Ba3IrO9Sc2 (space group P-3m1, no. 164) / HSE06, on the structure from r2SCAN / high-frequency dielectric constant ε_∞ 4.86
SiO2 (space group C2) / r2SCAN / high-frequency dielectric constant ε_∞ 2.15 / frequency of the lowest-lying optic mode at the zone centre 52 cm^-1 / frequency of the highest optical mode at the Γ point (LO–TO splitting included) 1280 cm^-1 / mean infrared-active phonon frequency 547 cm^-1 [lab value: SiO2 (α-quartz, P3121): electronic permittivity = 2.4]
O12Tm2W3 (space group Pba2, no. 32) / r2SCANh / high-frequency dielectric constant ε_∞ 3.03
GaNaTe2 (space group Pmc2_1, no. 26) / r2SCAN / high-frequency dielectric constant ε_∞ 5.81 / frequency of the lowest-lying optic mode at the zone centre 15 cm^-1 / frequency of the highest optical mode at the Γ point (LO–TO splitting included) 243 cm^-1 / mean infrared-active phonon frequency 158 cm^-1
La4Ni2O12TiZr (space group P-1, no. 2) / HSE06, on the structure from r2SCAN+U / high-frequency dielectric constant ε_∞ 4.75
BiLiTe2 (space group Fdd2, no. 43) / r2SCAN / high-frequency dielectric constant ε_∞ 22.01
Gd9NbO28Ti6 (space group R-3m, no. 166) / HSE06, on the structure from r2SCAN / high-frequency dielectric constant ε_∞ 4.82
MnP5Si (space group C2/m, no. 12) / r2SCAN / high-frequency dielectric constant ε_∞ 16.63 / lowest optical phonon frequency 158 cm^-1 / frequency of the highest optical mode at the Γ point (LO–TO splitting included) 535 cm^-1 / largest principal refractive index 4.12 / mean Born dynamical charge on Mn -7.20 e
O6OsTiY (space group P312, no. 149) / HSE06 / high-frequency dielectric constant ε_∞ 4.94 / frequency of the lowest-lying optic mode at the zone centre 102 cm^-1 / frequency of the highest optical mode at the Γ point (LO–TO splitting included) 747 cm^-1 / static birefringence Δn(0) 1.56 / frequency of the softest polar mode 102 cm^-1
CdTa2O6 (space group Pmn21) / r2SCANh / high-frequency dielectric constant ε_∞ 4.85 / frequency of the lowest-lying optic mode at the zone centre 48 cm^-1 / frequency of the highest optical mode at the Γ point (LO–TO splitting included) 955 cm^-1
Zn3Ru8Te19 (space group Pmn21) / r2SCAN / high-frequency dielectric constant ε_∞ 15.57
CaGeN2 (space group I-42d, no. 122) / r2SCAN / high-frequency dielectric constant ε_∞ 5.20 / frequency of the lowest-lying optic mode at the zone centre 145 cm^-1 / frequency of the highest optical mode at the Γ point (LO–TO splitting included) 812 cm^-1